Simulation summary

tetragonal CuSn₂ZnO₄ (copper tin zinc oxide) (P4/nmm, no. 129), same cell size and shape as CdSn₂ZnO₄ | optB86b-vdW (remark: doubtful) | DOS near EF (about ±0.4 eV): 0.230 states/eV per atom | spin polarization around the Fermi energy: -8.57 % | largest atomic spin magnetic moment: 0.174 Bohr magnetons
orthorhombic Ti₈CN₇ (Cmmm, no. 65), biaxial ε∥ = +1%, (001) plane | r²SCAN | DOS near EF (about ±0.4 eV): 0.393 states/eV per atom | strain energy: 3.700 meV/atom | mean biaxial stress (tension positive): 6.409 GPa